{"compound": "GeSe", "system": "ultrathin sheet", "method": "DFT (PBEsol)", "hole conductivity effective mass (directional harmonic mean) [mₑ]": 0.114}
{"compound": "orthorhombic TaRbO3", "space_group": "Amm2", "method": "DFT (PBE)", "remark": "doubtful", "hole conductivity effective mass (directional harmonic mean) [mₑ]": 1.549}
{"compound": "rhombohedral ZrSi5N8", "space_group": "R-3m", "method": "DFT (PBEsol)", "hole conductivity effective mass (directional harmonic mean) [mₑ]": 0.634, "VRH shear modulus G [GPa]": 181.9, "VRH-averaged elastic modulus E [GPa]": 442.6, "C11 [GPa]": 540.6, "C12 [GPa]": 141.4}
{"compound": "Hf2ZrTiO8", "space_group": "I-4", "system": "+2.4% biaxial strain in the (100) plane, other dimensions held", "method": "DFT (PBEsol)", "hole conductivity effective mass (directional harmonic mean) [mₑ]": 1.761, "average in-plane stress (tensile positive) [GPa]": 9.078}